Calculated properties

crystal, case, functional, remark, log10 of the per-bond transition state theory rate in s⁻¹ at 80 °C in 1 M etchant
"Si-Cl bond breaking in SiCl₂(OH)-Cl (etch species: OH⁻, solvent: water)", "explicit solvation by 3 further H2O, 1 mol dm⁻³ etchant, by an associative mechanism", ωB97M-V/C-PCM//B3LYP-D4, this method missed its lab check; the change with temperature is unreliable, 4.2
Si–Si bond breaking by HF attack on Si(OH)F₂-SiH₃ in water (cluster model for Si), "explicit solvation by 3 further H2O, 1 mol dm⁻³ etchant, by an associative mechanism", DLPNO-CCSD(T)/CBS//B3LYP-D4 plus ωB97M-V/SMD solvation, this method missed its lab check; the change with temperature is unreliable, -4.3